Simulation summary

We ran r2SCAN on La8Sb3As2S3 (C2/m, No. 12) and found that its calculated density is 5.881 g/cm³, its ⟨d_NN⟩ is 3.092 Å, its cell parameter a is 15.25 Å, its cell length b is 8.832 Å, its c lattice constant is 8.819 Å and its lattice angle β of the conventional cell is 125.0 degrees.
When a Zn_Co center in L12-ordered CoPt3 (on 1 of 8 sublattice sites) is calculated with PBEsol (remark: doubtful), the net spin magnetisation per cell is 19.18 μ_B.
Experiment gives undoped Cu2ZnSiSe4 (wurtz-stannite, Pmn21) a band gap of 2.15 eV (indirect, E perpendicular to c, extrapolated to 0 K). We ran HSE06 on a Pb_Zn center in wurtzite-stannite Cu2ZnSiSe4 (on 1 of 4 sublattice sites) and found that its calculated largest energy gap near the Fermi level is 1.824 eV and its calculated electronic gap between occupied and empty levels is 1.824 eV.
When a Se_P center (3-fold site) in rhodium nickel phosphide RhNiP (P31m, No. 157) (on 1 of 9 sublattice sites) is calculated with PET-OMAD-S (machine-learned potential), the substitutional energy is 1.50 eV.
When Mg3AgIn12 intermetallic (P4/mmm, No. 123) is calculated with WC, the average DOS within approximately ±0.4 eV of the Fermi level is 0.401 states/eV per atom.
When the (100) facet of CaMn2NP (Cmcm, No. 63) (thickness t = 5.3 Å) is calculated with HSE06, the average DOS within approximately ±0.2 eV of the Fermi level is 0.273 states/eV per atom, the near-E_F spin polarization is 36.54 % and the largest atomic spin magnetic moment is 3.345 μ_B.
We ran r2SCAN on Nb2MoZn intermetallic (P4/mmm, No. 123) and found that its average DOS within approximately ±0.4 eV of the Fermi level is 0.532 states/eV per atom.
When the (110) surface of MnFe2Co (Pmm2) (7.9 Å film) is calculated with PET-OMat-S (machine-learned potential), the surface energy σ is 2.63 J/m².
We ran PET-MAD-S 1.6 (machine-learned potential) on a Sn_Al center (site 3 of 4) in Ga3Al4As2Sb5 (P1, No. 1) (on 1 of 8 sublattice sites) and found that its substitutional energy is 0.82 eV.
We ran BEEF-vdW on VRuIrGa intermetallic (F-43m, No. 216) (remark: doubtful: it includes the strain energy of another functional's geometry) and found that its enthalpy of formation is -0.42 eV atom⁻¹.
We ran PBEsol on the (100) surface of ZnIn2SnSb4 (I-42m) (16.0 Å film) and found that its electron affinity is 4.52 eV.
We ran HSE06 on a V_Se^{0} center (next to 4 In) in SnGeIn4Se8 (R3m, No. 160) (28-atom supercell, referenced to the pure elements) (remark: doubtful: it includes the strain energy of another functional's geometry) and found that its formation energy E_f is 1.39 eV.
When an Ir_Ni center in CdI2-type NiO2 (on 1 of 9 sublattice sites) is calculated with DD-r2SCANH (remark: doubtful: the run may have ended in a false, metastable or unconverged electronic or spin state), the calculated largest energy gap near the Fermi level is 0.825 eV, the calculated electronic gap between occupied and empty levels is 0.000 eV, the net spin magnetisation per cell is 0.250 μ_B and the largest atomic spin magnetic moment is 0.176 μ_B.
We ran PBEsol on MgRuNiAl intermetallic (F-43m, No. 216) and found that its C44 is 104.1 GPa, its isotropic Poisson ratio (VRH) is 0.264, its polycrystalline longitudinal sound velocity is 6.390 km/s, its isotropic aggregate V_S is 3.621 km/s and its Debye temperature (elastic) is 508.4 K.
When a neutral Ge vacancy (site 1 of 3) in Ca2Pt3PdGe4 (P-4m2) (30-atom cell, from the pure elements) is calculated with PBEsol (remark: doubtful: it relaxed to a cell whose proportions differ from the given one's by over 8%), the formation energy E_f is 1.47 eV.
When the yttrium copper oxide YCuO3 (Pbcm, No. 57) is calculated with MACE-MPA-0 (machine-learned potential), the average volume per atom is 12.7 Å³ per atom.
We ran r2SCAN on the (100) surface of InAl4PSb4 (I-4) (19.2 Å film) and found that its surface energy σ is 1.02 J/m².
We ran HSE06 on a S_i^{0} center in strontium calcium yttrium sulfide SrCaY4S8 (R3m, No. 160) (28-atom supercell) and found that its calculated largest energy gap near the Fermi level is 3.111 eV and its calculated electronic gap between occupied and empty levels is 3.111 eV.
We ran r2SCAN on Bi substituting for Cu in stannite Cu2ZnGeS4 (I-42m) (1 in 10) and found that its substitutional energy is 3.82 eV.
We ran r2SCAN on a neutral Si vacancy (site 2 of 2) in TaTi3Si2Ge2 (Pmm2) (32-atom cell, from the pure elements) and found that its formation energy E_f is 2.13 eV.
We ran HSE06 on a P_i^{0} center in cesium calcium phosphide CsCaP (P4/nmm, No. 129) (48-atom supercell, referenced to the pure elements) (remark: doubtful: it includes the strain energy of another functional's geometry) and found that its formation energy E_f is 0.71 eV.
We ran r2SCAN+SOC on an Y_La center in lanthanum palladium copper arsenide La2PdCu3As4 (P-4m2, No. 115) (on 1 of 8 sublattice sites) and found that its average DOS within approximately ±0.4 eV of the Fermi level is 0.285 states/eV per atom.
We ran HSE06 on a V_Nb^{0} center in scandium niobium boride ScNbB3 (Cmcm, No. 63) (50-atom supercell, referenced to the pure elements) (remark: doubtful: it includes the strain energy of another functional's geometry) and found that its formation energy E_f is 5.76 eV.
When a 2D form of ordered Hf0.6Ti0.4Se2 (C2/m, No. 12) (thickness 1 layer) is calculated with HSE06+D3, the electron affinity is 5.05 eV.